Calculated properties

## LiRh2Ge [Fm-3m], r2SCAN lattice parameters and atomic positions
LAK + Boltzmann transport with a constant mean free path results
remark: the same calculation in r2SCAN missed its lab check
weak-field ordinary Hall coefficient at 295 K: 2.99 ×10⁻¹⁰ m³/C

## SiO2 glass with six Si atoms per OH group (represented by Si36O75H6), reaction Si-O + NH3 → Si-NH2 + H-O of one molecule with one Si-O bond, breaking one 1.64 Å bond, chosen for its low saddle-point energy, between an attacked Si with 4 O ligands and a leaving O linking 2 Si at an angle of 120°
r2SCAN+rVV10 results
remark: this method missed its lab check on reaction energies; the glass is a bond-switching model
ΔEr with respect to the isolated gas molecule and the empty glass host (exothermic if < 0): -0.04 eV

## B at the Σ11 (113)[1-10] symmetric tilt grain boundary in fcc Ir, interstitial, 8.16 solute atoms/nm²
r²SCAN results
nearest-neighbor B-Ir distance (shortest): 2.12 angstrom
B solute Bader net charge: 0.39 e
GB expansion along the plane normal, referenced to the clean GB: 0.38 angstrom

## Ruddlesden-Popper Sr3Ti2O7 with 1 La for Sr and 1 Al for Ti in 2 formula units, lowest arrangement found, stress-free, space group Pm, the ideal Ruddlesden-Popper cell's axes a ≤ b
LDA results
remark: not checked against measurements; its symmetry isn't settled
lattice parameter a: 3.818 angstrom
b-axis lattice constant: 3.818 angstrom
lattice constant c: 19.972 angstrom
volume per f.u.: 145.59 Å^3
mean bridging-anion bond angle between neighbouring octahedra: 179.1 degrees
maximum angular distortion of the unit cell from 90°: 0.1 degrees

## a-Ta2O5 (4.7 OH/nm²), reaction O-[C4H12NSi]* + Ru(EtCp)2 → O-Ru(EtCp)* + [C4H12NSi]EtCp (Ru(EtCp)2 = bis(ethylcyclopentadienyl)ruthenium) at a full inhibitor layer of bis(dimethylamino)dimethylsilane (bound by SiMe2(NMe2)2 + H* → SiC4H12N* + C2H7N; 3.1 per nm²), 1.27 nm² of surface per supercell
HSE06-D3(BJ)//r2SCAN+rVV10 results
remark: not checked against measurements; from a constrained structure, not a true saddle; one patch of a glass that a learned potential made; the slab has a lower form
transition-state energy referenced to the reactants at infinite separation: 5.50 eV
energy barrier with respect to the adsorbed state: 6.16 eV

## gallium oxide [C2/m], (-201) slab, β-gallia-type structure, axes b < c < a, β = 104°, 18.8 Å slab, relaxed in the 1×1 cell, a corrugated cut whose sides interlock by 0.03 Å, with Ga outermost on both sides, for the Ga atom 1.22 Å below the outermost atom
r²SCAN results
out-of-plane displacement Δz from the bulk site (positive outward): -0.15 angstrom
lateral displacement relative to the bulk-terminated position: 0.89 angstrom
Bader charge: 1.90 e
shortest Ga-O interatomic distance: 1.803 angstrom

## acetic acid adsorbed on aminated monoclinic HfO2(001), with 3.8 bridging NH2 and 3.8 bridging OH per nm², coverage 0.95 per nm², reacted: split into C2H3O2 (on Hf) and H (on N), 1 O-H bond opened
RPBE-D3//r2SCAN+rVV10 results
remark: not checked against measurements; the surface is metastable, as it has a lower form; other products may be lower
reactive adsorption energy relative to the gas-phase molecule (negative = exothermic): -1.46 eV

## formation of [SbCl2(OH)4]⁻ from [SbCl(OH)5]⁻, Cl⁻ and H⁺ in aqueous solution with release of H2O
PBE0-D3(BJ)/SMD//B3LYP-D4 with 12 explicit outer waters results
remark: not checked against measurements, and ωB97M-V/SMD's mean absolute error on binding constants is 1.8 log units
log K value for the reaction at 25 °C: -0.4